{"compound": "Si DB with three O nearest neighbours near the Si(001)/SiO2 interface (model #3)", "system": "3.6 Å into the amorphous SiO2 from interface 2, total charge 0, reaction: Si• + H2S → Si-SH + H", "method": "RPBE", "remark": "one path at one site in one model; no saddle lies above both ends; not checked against measurements", "relative energy of the transition state (zero: separated neutral dangling bond and H2S gas molecule) [eV]": 0.63}